First-principles data

PBEsol on HSE06 geometries predicts that B on Mg's site next to Ti on Mg's site in MgO [Fm-3m] (charge +1, spin 1, about C1 symmetry, nucleus: Ti with 6 O at 2.08 to 2.25 Å, part of the defect and with the most spin) (remark: transition-metal guests' couplings missed their lab check; the orbital term is left out, and may be large) has an axial ⁴⁷Ti hyperfine coupling b (A∥ = a + 2b) of -6.74 MHz.
PBEsol on HSE06 geometries gives the Ti-Zr pair (Ti_Hf–Zr_Hf) in orthorhombic HfO₂ [Pca2₁, orthorhombic] (charge -2, spin 1, about C1 symmetry, nucleus: Ti with 7 O at 2.15 to 2.40 Å, part of the defect and with the most spin) (remark: transition-metal guests' couplings missed their lab check; the electron may be partly the host's own; the orbital term is left out, and may be large) an axial ⁴⁷Ti hyperfine coupling b (A∥ = a + 2b) of -1.85 MHz.